compound; space group; system; functional; remark; result
AlNiAg2; P3m1; pressurized to 2.5 GPa; LAK; -; mean density of states in a window of roughly ±0.2 eV centred on EF 0.470 states/eV per atom
312 MAX phase Ti3C2Ge; -; -2% axial strain in the [1-100] direction; PBEsol; -; average lateral strain 0.446 %
Li2Na2OS; R3m; -; PBE+D3; -; calculated Eg 2.27 eV
Ga3PAs2; P3m1; constrained to the Al3PAs2 lattice; r²SCAN; -; calculated Eg^dir 1.070 eV
WO2; P4_2/mnm; constrained to the GeO2 lattice; r2SCAN+rVV10; -; mean density of states in a window of roughly ±0.2 eV centred on EF 0.508 states/eV per atom
NiCo2Sn2; P3m1; -; PBEsol; doubtful: it includes the strain energy of another functional's geometry; heat of formation -0.05 eV/atom
β-Ga2O3; -; (100) plane strained biaxially by +1%; GFN1-xTB (tight binding); -; "E(ε) − E(0) 0.850 meV per atom; mean in-plane stress σ∥ (positive = tensile) 1.218 GPa"
SnSiO4; P2_1/c; -; PET-OMAD-S (machine-learned potential); -; volume 9.8 Å³ per atom